* ordered Sn0.25Ge0.75O2 [C2/m, No. 12]: PBE volume per atom 10.4 Å^3/atom
* ordered AlP0.8As0.2 [I-4, No. 82]: GW (G0W0 from PBE) calculated lowest direct bandgap 2.647 eV